Simulation summary

When ordered In₀.₅Al₀.₅Sb (R3m) is calculated with r2SCAN+rVV10 (remark: doubtful: it includes the strain energy of another functional's geometry), the relative energy vs. P4̄m2 ordering is 7.244 meV/atom.
When ordered GaP₀.₅As₀.₅ (F4̄3m) is calculated with B3LYP (remark: doubtful: it includes the strain energy of another functional's geometry), the relative energy vs. P4̄m2 ordering is 1.482 meV/atom.
We ran MACE-MPA-0 (machine-learned potential) on ordered Mg₀.₅Zn₀.₅O (Ima2) and found that its relative energy vs. P4̄m2 ordering is 1.850 meV/atom.
We ran WC on ordered Rb₁.₅K₁.₅AgO (P4mm) (remark: doubtful: it includes the strain energy of another functional's geometry) and found that its relative energy vs. P4̄m2 ordering is -0.401 meV/atom.